DFT results

## monoclinic AuSbTe2O8 in P2, No. 3
RPBE results
computed E_gap: 0.72 eV

## orthorhombic LaInO3 in Pnma, +0.75% uniaxial strain along [010]
HSE06@PBE results
computed E_gap: 4.01 eV

## trigonal ordered WS1.5Se0.5 in P3m1, No. 156
GW (G₀W₀@LDA) results
remark: doubtful
computed E_gap: 1.18 eV

## AgGaTi2O6 in P4/mmm
MS2 results
computed E_gap: 0.00 eV